DFT results

K2BaSnI6 in R3 (under uniaxial strain of -1.6% in the [11-20] direction) was studied in GGA-PBEsol, where its E$_{strain}$ equals 0.318 meV atom⁻¹ and its applied uniaxial stress (σ > 0 for tension) equals -0.133 GPa. TaRhRu2 in I-4m2 (on the lattice of TaRhCu2) was studied in GGA-PBEsol, where its ab-plane ρ × λ equals 6.298 10⁻¹⁶ Ω m² and its product of resistivity and electron mean free path along the c direction equals 6.869 10⁻¹⁶ Ω m². As measured, Ni (Fm-3m) has a saturation moment per atom of 0.6 μB (bulk). hcp Ni in P6$_3$/mmc was studied in TPSS, where its net magnetization equals 0.61 Bohr magnetons per atom. cubic Ag$_2$B in Fm$\bar{3}$m was studied in GGA-PBEsol, where its average volume per atom equals 14.1 Å^3/atom. rhombohedral BiYMn$_2$O$_6$ in R3 (same cell size and shape as Mg$_2$YBiO$_6$) was studied in GGA-PBEsol, where its lowest zone-centre optic mode frequency (negative when imaginary) equals 107.7 1/cm. Within r²SCAN, rhombohedral SrGeF in R$\bar{3}$m is found to have a lowest zone-centre optic mode frequency (negative when imaginary) of 90.69 1/cm. Within r²SCAN, orthorhombic ZrMg$_2$O$_4$ in Pbam (remark: without LO-TO splitting) is found to have a highest optical phonon frequency at Γ of 725 1/cm. rhombohedral KCsBr$_2$ in R$\bar{3}$m (2 GPa) was studied in HSE, where its average volume per atom equals 38.1 Å^3/atom. Within HSE, Sr2Li2SiGe in P4mm is found to have an average volume per atom of 24.5 Å^3/atom. orthorhombic AuAgO$_2$ in Pmmm was studied in HSE (remark: doubtful: it includes the strain energy of another functional's geometry), where its formation energy per atom equals 0.03 eV per atom. orthorhombic Zn$_2$Hg$_2$CdS$_5$ in Imm2 was studied in r²SCAN, where its average volume per atom equals 23.1 Å^3/atom. Within GGA-PBEsol, monoclinic In$_2$Cu$_2$SO$_3$ in Cm is found to have a lowest zone-centre optic mode frequency (negative when imaginary) of 68.15 1/cm.